Computed values

Crystal  Symmetry  System  Functional  Result
R8 germanium  -  substitutional silicon atom (site 1 of 2), substitution level 1/32  optB86b-vdW  density of states within about 0.4 eV of the Fermi level 0.143 states/eV per atom
In<sub>3</sub>P<sub>2</sub>As  C222<sub>1</sub>  -  PET-MAD-S 1.6 (machine-learned potential)  volume 26.6 Å³ per atom
Ge2SSe  -  neutral Se vacancy in a sheet, 32-atom cell  DFT (PBE)  height between the outermost atoms 2.569 Å; mean outward shift of the defect site's first shell of neighbours -0.447 Å; largest shift of a host atom 0.677 Å
ordered TaMo<sub>0.5</sub>W<sub>0.5</sub>Se<sub>4</sub>  Imm2  -  PBE+D3(BJ)  lattice constant a 3.353 Å; lattice constant b 25.36 Å; lattice constant c 5.809 Å